Simulation summary

Q: What does hybrid DFT (HSE06) give for NiMn5S8 [F-43m]?
A: The calculated bandgap energy is 0.0 eV.

Q: What does DFT (r2SCAN) give for CuCm$_2$(SO$_4$)$_2$(TeO$_3$)$_2$ [P$\bar{1}$]?
A: The volume per atom is 14 A^3/atom.

Q: What does DFT (r2SCAN) give for MgCa$_4$Si$_2$N$_6$ [Fddd]?
A: The silicon 3p occupation number per atom is 1.1, the silicon 3p band centre (filled states only, valence band top at zero) is -3.97 eV, the nitrogen 2p occupation number per atom is 4.7 and the nitrogen 2p band centre (filled states only, valence band top at zero) is -2.24 eV.

Task: estimate the hybrid DFT (HSE06) result for Rb2PrCl5 [Pnma] (remark: 4f levels left out).
Answer: calculated bandgap energy 6.2 eV